First-principles data

formula	system	theory	remark	result
InEt3 adsorbed on hydroxylated wurtzite ZnO(0001), with 5.6 bridging OH per nm²	molecular adsorption, coverage 0.92 nm⁻²	r2SCAN+rVV10	the slab has an unscreened polarization field; at best metastable, as a reacted form is lower in r2SCAN+rVV10; a bond of the surface opens	shortest In-O bond length between adsorbate and surface 2.18 Å; maximum change in In–C bond length upon adsorption 0.063 Å
InCl₃ adsorbed on the α-quartz SiO₂ (0001) surface (9.7 geminal silanols nm⁻²)	molecular adsorption, coverage 0.70 nm⁻²	r2SCAN+rVV10	-	shortest In-O bond length between adsorbate and surface 2.21 Å; O-H(surf)···Cl hydrogen bond length (shortest, H···Cl) 2.23 Å; maximum change in In–Cl bond length upon adsorption 0.064 Å